{"formula": "trigonal TiV₂RuN₄", "sg": "P3̄m1", "xc": "SevenNet-0 (machine-learned potential)", "lowest ω_opt(Γ) (< 0 if imaginary) [1/cm]": -172.2}
{"formula": "SrPdZnGa", "sg": "R3m", "xc": "PBEsol", "lowest ω_opt(Γ) (< 0 if imaginary) [1/cm]": 75.12, "basal-plane ρe-ph at 300 K [μΩ·cm]": 21.96, "e-ph resistivity at 300 K (I ∥ c) [μΩ·cm]": 92.30, "dimensionless electron–phonon coupling λel-ph": 0.585, "mean free path of electrons at 300 K [nm]": 6.877}
{"formula": "rhombohedral YGaCO", "sg": "R3̄m", "xc": "r2SCAN", "lowest ω_opt(Γ) (< 0 if imaginary) [1/cm]": 91.97}
{"formula": "NiAs-type SnCu", "sg": "P63/mmc", "case": "-1.2% biaxial strain in the (10-10) plane", "xc": "PET-OMAD-S (machine-learned potential)", "lowest ω_opt(Γ) (< 0 if imaginary) [1/cm]": 118.1}
{"formula": "monoclinic SnFBr", "sg": "C2/m", "case": "P = 6 GPa", "xc": "LDA", "lowest ω_opt(Γ) (< 0 if imaginary) [1/cm]": 46.89}
{"formula": "tetragonal BAl₄As₄Sb", "sg": "I4̄m2", "case": "shear strain of +4.5% between the [100] and [001] directions", "xc": "PET-OMAD-S+D3(BJ) (machine-learned potential)", "lowest ω_opt(Γ) (< 0 if imaginary) [1/cm]": 45.07}
{"formula": "rhombohedral SrMgS₂O₈", "sg": "R3̄", "xc": "r2SCAN", "lowest ω_opt(Γ) (< 0 if imaginary) [1/cm]": 102.6}
{"formula": "Ga5BN6", "sg": "P3m1", "xc": "GFN1-xTB (tight binding)", "lowest ω_opt(Γ) (< 0 if imaginary) [1/cm]": 54.91}
{"formula": "LaFeGe3", "sg": "I4mm", "case": "-0.75% biaxial strain in the (001) plane", "xc": "SevenNet-0 (machine-learned potential)", "lowest ω_opt(Γ) (< 0 if imaginary) [1/cm]": 80.74}
{"formula": "cubic Rb₂NaMgF₆", "sg": "Fm3̄m", "xc": "vdW-DF-cx", "lowest ω_opt(Γ) (< 0 if imaginary) [1/cm]": 93.25}
{"formula": "tetragonal La₃Zn₂Si", "sg": "P4/mmm", "xc": "SevenNet-l3i5 (machine-learned potential)", "lowest ω_opt(Γ) (< 0 if imaginary) [1/cm]": 54.28}
{"formula": "orthorhombic NiPSe", "sg": "Pmn2₁", "xc": "PBEsol", "lowest ω_opt(Γ) (< 0 if imaginary) [1/cm]": 120.2}
{"formula": "monoclinic Ga₃AlSbP₃", "sg": "Pm", "xc": "GFN1-xTB (tight binding)", "lowest ω_opt(Γ) (< 0 if imaginary) [1/cm]": 34.53}
{"formula": "HfTiVN3", "sg": "P3m1", "case": "+1.6% biaxial strain in the (0001) plane, other dimensions held", "xc": "PET-OMat-S (machine-learned potential)", "lowest ω_opt(Γ) (< 0 if imaginary) [1/cm]": 110.6}
{"formula": "rhombohedral Na₂TiTeO₆", "sg": "R3", "xc": "r2SCAN", "lowest ω_opt(Γ) (< 0 if imaginary) [1/cm]": 163.1}
{"formula": "WPt2Se4Te2", "sg": "C2/m", "xc": "rVV10", "lowest ω_opt(Γ) (< 0 if imaginary) [1/cm]": -107.9}